First-principles data

| formula | symmetry | system | functional | remark | result |
|---|---|---|---|---|---|
| ordered Hf0.5Zr0.5O2 | Pc | substitutional germanium impurity at the hafnium site, polar orthorhombic phase, Hf and Zr in alternate (001) planes, charge -1, spin 1/2, about C1 symmetry, nucleus: O with 2 Zr at 2.12 to 2.19 Å, 1 Hf at 2.20 Å and 1 Ge at 2.31 Å, 2.31 Å from the atom with the most spin | r2SCAN on HSE06 geometries | this charge is never the stable one; in a test radical the isotropic part was over 25% off the all-electron value | isotropic part of the ¹⁷O hyperfine tensor -79.2 MHz; axial component of the ¹⁷O hyperfine tensor, (A∥ − A_iso)/2 -13.3 MHz |
| alpha-quartz SiO2 | P3221 | F on O's site next to interstitial H, charge -1, spin 1/2, about C1 symmetry, nucleus: O with 2 Si at 1.59 to 1.68 Å, 3.62 Å from the atom with the most spin | DD-PBE0 on HSE06 geometries | this charge is never the stable one | isotropic part of the ¹⁷O hyperfine tensor -13.4 MHz; axial component of the ¹⁷O hyperfine tensor, (A∥ − A_iso)/2 -2.79 MHz; ¹⁷O nuclear quadrupole coupling e²Qq/h -5.61 MHz; spin density integrated over the atom's Voronoi cell 0.022 electrons |
| wurtzite ZnO | - | substitutional platinum impurity at the zinc site, charge +1, spin 1/2, about Cs symmetry, nucleus: O with 4 Zn at 1.97 to 1.98 Å, 5.2 Å from the atom with the most spin, mean of 2 alike | PBEsol on HSE06 geometries | rough, as it's sensitive to the k-mesh | isotropic part of the ¹⁷O hyperfine tensor -10.7 MHz; axial component of the ¹⁷O hyperfine tensor, (A∥ − A_iso)/2 -1.69 MHz |
| m-HfO2 | - | substitutional ruthenium impurity at the hafnium site, charge +1, spin 3/2, about C1 symmetry, nucleus: O with 1 Ru at 2.06 Å and 3 Hf at 2.18 to 2.31 Å, 2.06 Å from the atom with the most spin | r2SCAN on HSE06 geometries | in a test radical the isotropic part was over 25% off the all-electron value | isotropic part of the ¹⁷O hyperfine tensor -6.46 MHz; axial component of the ¹⁷O hyperfine tensor, (A∥ − A_iso)/2 2.73 MHz |
| β-Ga2O3 | C2/m | Fe on Ga's site, charge 0, spin 5/2, on the Ga site with 6 O at a mean 2.00 Å, about Cs symmetry, nucleus: O with 2 Ga at 1.83 Å and 1 Fe at 1.96 Å, 1.96 Å from the atom with the most spin | PBEsol on HSE06 geometries | - | isotropic part of the ¹⁷O hyperfine tensor -16.9 MHz; axial component of the ¹⁷O hyperfine tensor, (A∥ − A_iso)/2 -1.49 MHz; ¹⁷O nuclear quadrupole coupling e²Qq/h 5.45 MHz; spin density integrated over the atom's Voronoi cell 0.144 electrons |
| InGaZnO4 | P2/m | Si on Ga's site next to a vacancy of Zn, Ga and Zn ordered in rows, charge 0, spin 1/2, about C1 symmetry, nucleus: O with 2 Ga at 1.87 to 2.18 Å and 2 Zn at 2.01 to 2.03 Å, 2.54 Å from the atom with the most spin | DD-PBE0 on HSE06 geometries | this charge is never the stable one | isotropic part of the ¹⁷O hyperfine tensor -12.6 MHz; axial component of the ¹⁷O hyperfine tensor, (A∥ − A_iso)/2 -13.4 MHz; ¹⁷O nuclear quadrupole coupling e²Qq/h -2.92 MHz; spin density integrated over the atom's Voronoi cell 0.073 electrons |
| HfSiO4 | I4_1/amd | substitutional fluorine impurity at the oxygen site, charge 0, spin 1/2, about Cs symmetry, nucleus: O with 1 Si at 1.61 Å and 2 Hf at 2.17 Å, 1.61 Å from the atom with the most spin | PBEsol on HSE06 geometries | this charge is never the stable one | isotropic part of the ¹⁷O hyperfine tensor -66.2 MHz; axial component of the ¹⁷O hyperfine tensor, (A∥ − A_iso)/2 -8.66 MHz; spin density integrated over the atom's Voronoi cell 0.058 electrons |
| rutile GeO2 | P42/mnm | Al on Ge's site, charge 0, spin 1/2, about Cs symmetry, nucleus: O with 2 Ge at 1.85 to 1.87 Å and 1 Al at 1.91 Å, 2.66 Å from the atom with the most spin, mean of 2 alike | DD-PBE0 on HSE06 geometries | - | isotropic part of the ¹⁷O hyperfine tensor -5.95 MHz; axial component of the ¹⁷O hyperfine tensor, (A∥ − A_iso)/2 -6.55 MHz; ¹⁷O nuclear quadrupole coupling e²Qq/h 6.71 MHz; spin density integrated over the atom's Voronoi cell 0.035 electrons |
| bixbyite In2O3 | Ia-3 | N on O's site, charge +3, spin 1, about C1 symmetry, nucleus: O with 1 N at 1.26 Å and 1 In at 2.37 Å, 1.26 Å from the atom with the most spin | PBEsol on HSE06 geometries | - | isotropic part of the ¹⁷O hyperfine tensor -9.94 MHz; axial component of the ¹⁷O hyperfine tensor, (A∥ − A_iso)/2 25.1 MHz; ¹⁷O nuclear quadrupole coupling e²Qq/h -6.93 MHz; spin density integrated over the atom's Voronoi cell 0.574 electrons |
| corundum (Al2O3) | - | substitutional carbon impurity at the oxygen site, charge -1, spin 1/2, about C2 symmetry, nucleus: O with 4 Al at 1.84 to 1.99 Å, 2.79 Å from the atom with the most spin, mean of 2 alike | r2SCAN on HSE06 geometries | in a test radical the isotropic part was over 25% off the all-electron value | isotropic part of the ¹⁷O hyperfine tensor -3.94 MHz; axial component of the ¹⁷O hyperfine tensor, (A∥ − A_iso)/2 -2.00 MHz |
| w-AlN | - | defect pair of a substitutional oxygen impurity at the nitrogen site and a nitrogen vacancy, charge -1, spin 1/2, about Cs symmetry, nucleus: O with 3 Al at 1.81 to 1.89 Å, part of the defect, 2.54 Å from the atom with the most spin | r2SCAN on HSE06 geometries | in a test radical the isotropic part was over 25% off the all-electron value | isotropic part of the ¹⁷O hyperfine tensor -11.0 MHz; axial component of the ¹⁷O hyperfine tensor, (A∥ − A_iso)/2 -1.49 MHz |
| A-La2O3 | - | defect pair of an oxygen vacancy and an oxygen vacancy, charge +1, spin 1/2, on the O site with 6 La at a mean 2.73 Å and the O site with 4 La at a mean 2.39 Å, about Cs symmetry, nucleus: O with 6 La at 2.55 to 2.80 Å, 6.18 Å from the atom with the most spin, mean of 2 alike | HSE06 | - | isotropic part of the ¹⁷O hyperfine tensor -4.81 MHz; axial component of the ¹⁷O hyperfine tensor, (A∥ − A_iso)/2 -0.70 MHz; ¹⁷O nuclear quadrupole coupling e²Qq/h 0.44 MHz; asymmetry parameter of the electric-field-gradient (EFG) tensor 0.82; spin density integrated over the atom's Voronoi cell 0.006 electrons; s contribution to the site's PAW-sphere spin magnetisation 0.001 electrons |
| sinoite (Si2N2O) | - | substitutional zinc impurity at the silicon site, charge 0, spin 1, about C1 symmetry, nucleus: O with 2 Si at 1.61 to 1.63 Å, 2.66 Å from the atom with the most spin | HSE06 | - | isotropic part of the ¹⁷O hyperfine tensor -6.33 MHz; axial component of the ¹⁷O hyperfine tensor, (A∥ − A_iso)/2 -2.12 MHz; ¹⁷O nuclear quadrupole coupling e²Qq/h -5.14 MHz; asymmetry parameter of the electric-field-gradient (EFG) tensor 0.22; spin density integrated over the atom's Voronoi cell 0.022 electrons; s contribution to the site's PAW-sphere spin magnetisation 0.002 electrons |
| rock-salt MgO | - | defect pair of hydrogen in an interstitial position and hydrogen in an interstitial position, charge -1, spin 1/2, about D2h symmetry, nucleus: O with 4 Mg at 1.90 to 2.04 Å and 2 H at 2.02 Å, 2.02 Å from the atom with the most spin, mean of 2 alike | DD-PBE0 on HSE06 geometries | this charge is never the stable one | isotropic part of the ¹⁷O hyperfine tensor 4.73 MHz; axial component of the ¹⁷O hyperfine tensor, (A∥ − A_iso)/2 -6.22 MHz; ¹⁷O nuclear quadrupole coupling e²Qq/h 3.16 MHz; spin density integrated over the atom's Voronoi cell 0.032 electrons |